Computed values

Cd + Xe system (two neutral atoms in free space), lowest electronic state found, head-on collision, by centre-of-mass energy
functional: scalar-relativistic PBE0
remark: not checked against measurements
distance of closest approach (at 1000 eV): 0.734 Å
distance of closest approach (at 3000 eV): 0.529 Å

aqueous cleavage of the Si-O bond of Si(OSi(OH)3)2F-OSi(OH)3 (a cluster model of SiO2) by acid hydrolysis with H3O⁺, 3 further explicit waters, etchant at 1 mol/L, associative path
functional: ωB97M-V/SMD//B3LYP-D4
remark: this method missed its lab check; probably too high, as the hydronium must stay beside the bond
gas-phase electronic part of the Gibbs energy barrier at 25 °C: -60.8 kJ/mol
continuum solvation part of the Gibbs energy barrier at 25 °C: 77.9 kJ/mol
zero-point part of the Gibbs energy barrier at 25 °C: 12.6 kJ/mol
thermal enthalpy part of the Gibbs energy barrier at 25 °C: -6.1 kJ/mol
entropic (-TΔS) part of the Gibbs energy barrier at 25 °C: 69.8 kJ/mol

corundum (aluminum(III) oxide), Cu_Al defect, charge -1, spin 1/2, about C1 symmetry, nucleus: Al with 6 O at 1.84 to 1.98 Å, 3.54 Å from the atom with the most spin
functional: DD-PBE0 on HSE06 geometries
quadrupole coupling eQVzz/h of ²⁷Al: 2.43 MHz
net spin on the atom (in its Voronoi cell): 0.002 electrons

gas-phase reaction TiCl3(NHiPr) → TiCl3 + NHiPr
functional: CCSD(T)//PBE0-D3(BJ)
remark: not checked against measurements
bond dissociation enthalpy at 298 K: 340.8 kJ/mol

CH3CH(CH3)O* + N2H4* → CH3CH(CH3)OH* + NH2NH* step on the (100) surface of TiN with mixed N/Ti termination
functional: RPBE//rev-vdW-DF2
remark: not checked against measurements
reaction energy (each species adsorbed separately): 0.56 eV

gas-phase abstraction Ir(EtCp)(chd) + CH3 → Ir(cyclo[C(CH2CH2)CHCHCHCH])(chd) + CH4, chd: 1,3-cyclohexadiene
functional: ωB97X-D3(BJ)
activation entropy at 298 K and 1 bar (from separated reactants, doublet path): -140.8 J/(mol K)
zero-point contribution to the activation enthalpy (from separated reactants, doublet path): -3.0 kJ/mol

CuAl2 in I4/mcm, Fe migration by the vacancy mechanism, on Al's site, paired with a vacancy of Al
functional: PBEsol on r²SCAN geometries
remark: not checked against measurements
solute-vacancy binding energy (positive if they attract): 0.07 eV

short-circuited Ru(0001)/Hf0.5Zr0.5O2(111)/Ru(0001) capacitor with a polar Pca2_1 film, 6 cation planes thick, ordered alloy, hcp Ru strained to fit the film, abrupt single-domain model, polarization counted from cubic fluorite, with 1/2 O added for each outermost cation at its top interface, polarized toward the top interface
functional: PBEsol on r²SCAN+rVV10 geometries
remark: not checked against measurements
out-of-plane electric field in the film (negative if it opposes the polarization): 3.3 MV/cm

baddeleyite-type hafnium(IV) oxide, Ru_i defect, in its lowest form at each charge
functional: DD-r²SCAN
remark: the spin is unsure; not checked against measurements
relaxation volume (charge +2, Fermi level at the valence band top): 9.2 Å³
relaxation volume (charge +2, Fermi level at the conduction band bottom): 11.7 Å³

the gas-phase ion-pair formation e⁻ + ZnEt(OH) → Zn(OH)⁻ + C2H5⁺ + e⁻
functional: CCSD(T)//ωB97X-D3(BJ)
remark: not checked against measurements
thermochemical threshold energy at 0 K: 9.64 eV

an isolated pair of neutral Be and Sc atoms, lowest electronic state found, relative to the separate atoms
functional: scalar-relativistic Hartree-Fock
remark: not checked against measurements
interaction energy (0.3 Å apart): 870.0 eV
interaction energy (0.35 Å apart): 602.5 eV
interaction energy (0.4 Å apart): 432.3 eV
interaction energy (0.45 Å apart): 321.3 eV
interaction energy (0.5 Å apart): 246.7 eV
interaction energy (0.6 Å apart): 154.6 eV

SiHCH2CHCH2* dissociation to CH2CHCH2* + SiH* on CoSi2(111)-Si
functional: optB88-vdW//rev-vdW-DF2
remark: the same calculation in rev-vdW-DF2 missed its lab check
activation barrier from the adsorbed reactant: 0.79 eV

aluminium nitride (AlN), C_N defect, charge +2, spin 1/2, about Cs symmetry, nucleus: N with 4 Al at 1.84 to 1.91 Å, 3.16 Å from the atom with the most spin, mean of 2 alike
functional: DD-PBE0 on HSE06 geometries
remark: this charge is never the stable one; the ground state is unsure; the sign means little, as η is near 1
quadrupole coupling eQVzz/h of ¹⁴N: -0.37 MHz

the reaction AlH2F* → AlHF* + H* on Al/Rh-terminated RhAl(110)
functional: r²SCAN+rVV10//rev-vdW-DF2
remark: the same calculation in rev-vdW-DF2 missed its lab check
activation barrier from the adsorbed reactant: 0.02 eV
energy of the transition state relative to the gas-phase reactant: -3.56 eV

gaseous Cu(OAc)
functional: PBE0-D3(BJ)
dipole moment: 2.08 D
HOMO energy: -6.29 eV
calculated HOMO-LUMO gap: 3.88 eV
zero-point energy: 132.9 kJ/mol
standard entropy at 298 K: 332 J/(mol K)
harmonic wavenumber of the strongest infrared band: 1580 cm-1

beta-moly disilicide, Ta_i defect
functional: r²SCAN with HSE06 band edges
remark: a lower state may be missing; the guest may have taken a host atom's site; a further charge may be stable; this method missed its lab check
highest stable charge: 1 e
lowest stable charge: -1 e